Computed values

We ran r2SCAN+rVV10 with HSE06 band edges on a RbErO₂(0001)/CaMg₂N₂(0001) junction (remark: 4f levels left out) and found that its valence offset (film less substrate) is 0.905 eV and its conduction offset (film less substrate) is 2.69 eV.
We ran r2SCAN+rVV10 with HSE06 band edges on Fm-3m KCl(110) on Ia-3 Gd2O3(110) (remark: 4f levels left out) and found that its valence offset (film less substrate) is -1.53 eV and its conduction offset (film less substrate) is -0.325 eV.
We ran r2SCAN+rVV10 with HSE06 band edges on a monoclinic Al₂O₃(100)/SiGe(110) junction and found that its valence offset (film less substrate) is -3.60 eV and its conduction offset (film less substrate) is 2.03 eV.
When F-43m GaN(110) on Ia-3 Dy2O3(110) is calculated with r2SCAN+rVV10 with HSE06 band edges (remark: 4f levels left out), the valence offset (film less substrate) is 1.55 eV and the conduction offset (film less substrate) is -0.934 eV.